r²SCAN+rVV10 predicts that Zn4TlAs3 (P4/mmm) has an electronic density of states at the Fermi level N(E$_F$) of 0.031 per eV per atom. r2SCAN meta-GGA gives ScRe$_3$OsSi$_2$ (Amm2) an electronic density of states at the Fermi level N(E$_F$) of 0.47 per eV per atom. r²SCAN+U predicts that NiSbO$_4$ (I4$_1$md) has an electronic density of states at the Fermi level N(E$_F$) of 0.032 per eV per atom. r2SCAN meta-GGA gives Th$_3$Re$_5$Si$_5$ (Amm2) an electronic density of states at the Fermi level N(E$_F$) of 0.52 per eV per atom. r2SCAN meta-GGA predicts that TiMn4ZnGa2 (I41/amd) has an electronic density of states at the Fermi level N(E$_F$) of 0.47 per eV per atom. r²SCAN+rVV10 gives 2H-TaTe$_2$ an electronic density of states at the Fermi level N(E$_F$) of 0.49 per eV per atom. r2SCAN meta-GGA predicts that IrCd$_2$ (P4/mmm) has an electronic density of states at the Fermi level N(E$_F$) of 0.36 per eV per atom.